Calculated properties

Compound & Symmetry & Method & Minimum direct energy gap less the fundamental gap with the dielectric-dependent hybrid DD-r²SCANH [eV] \\
\hline
zinc-blende AlAs & F-43m & DD-r²SCANH with spin-orbit coupling & 0.86 \\
K2PbO3 & Cmc21 & DD-r²SCANH with spin-orbit coupling & 0.01 \\
cubic SnBaO3 & Pm-3m, No. 221 & DD-r²SCANH with spin-orbit coupling & 0.38 \\
rubidium lead chromium oxide (Rb2PbCr2O8) & R-3m, No. 166 & DD-r²SCANH with spin-orbit coupling & 0.13 \\
PbI2 & Fd-3m & DD-r²SCANH with spin-orbit coupling & 0.21 \\
Rb2NiS2 & Immm & DD-r²SCANH with spin-orbit coupling & 0.46 \\
P2O5 & Fdd2 & DD-r²SCANH & 0.00 \\
sodium calcium iodide (Na2Ca5I12) & C2/m, No. 12 & DD-r²SCANH with spin-orbit coupling & 0.07 \\
zinc aluminum arsenide (ZnAl2As4) & P21, No. 4 & DD-r²SCANH with spin-orbit coupling & 0.11 \\
sodium lead fluoride (NaPbF3) & P63, No. 173 & DD-r²SCANH with spin-orbit coupling & 0.41 \\
CsTlN2O6 & R3m, No. 160 & DD-r²SCANH with spin-orbit coupling & 0.45 \\
lithium yttrium nitride (Li3YN2) & P-3m1, No. 164 & DD-r²SCANH with spin-orbit coupling & 0.47 \\
Rb2GeI2Br2 & Fmm2 & DD-r²SCANH with spin-orbit coupling & 0.00 \\
mercury tungsten oxide (Hg2WO4) & C2/c, No. 15 & DD-r²SCANH with spin-orbit coupling & 0.14 \\
HgCa2AsP & Cmc21, No. 36 & DD-r²SCANH with spin-orbit coupling & 0.00 \\
KTlCl2 & P4/mmm & DD-r²SCANH with spin-orbit coupling & 0.56 \\
potassium zinc tin selenide (K2ZnSnSe4) & I-42m, No. 121 & DD-r²SCANH with spin-orbit coupling & 0.04 \\
rubidium lanthanum oxide (RbLaO2) & R-3m, No. 166 & DD-r²SCANH with spin-orbit coupling & 0.00 \\
orthorhombic ZrCaO3 & Pnma, No. 62 & DD-r²SCANH with spin-orbit coupling & 0.00 \\
ZnICl & Pna21, No. 33 & DD-r²SCANH with spin-orbit coupling & 0.00 \\
Li3TaO4 & C2/m & DD-r²SCANH with spin-orbit coupling & 0.01 \\
LiLaF4 & I41/a & DD-r²SCANH with spin-orbit coupling & 0.00 \\
NaAuI4O12 & P1, No. 1 & DD-r²SCANH with spin-orbit coupling & 0.03 \\
NbTaSe2Cl2 & Pmn21, No. 31 & DD-r²SCANH with spin-orbit coupling & 0.08 \\